r2SCAN ΔSCF gives H at an interstitial site complexed with a Be vacancy (H(i)–V(Be)) in α-BeO (charge -1, atom: Be with 4 O at 1.57 to 1.69 Å, 2.6 Å from the defect) (remark: such values missed their lab check, which had only other elements) a Be 1s XPS chemical shift relative to the defect-free host of -1.00 eV, an initial-state contribution to the Be 1s core-level shift relative to the perfect crystal of -1.00 eV and a core-hole screening component of the beryllium 1s XPS chemical shift vs. the defect-free crystal of 0.00 eV.